DFT results

Calculations on a Br atom (in Br3Si; bonded to Si; one of 3 alike) of reacted SiBr4 (split into Br3Si (on O) and Br (on Hf)) on amorphous HfO2 with 6.7 OH per nm² (coverage 0.84 per nm²) with r²SCAN+rVV10 (remark: one small patch, and a learned potential made the glass; other products may be lower) yield a length of the Br–Si bond of 2.20 Å and a height relative to the topmost heavy atom of the surface before adsorption of 2.9 Å.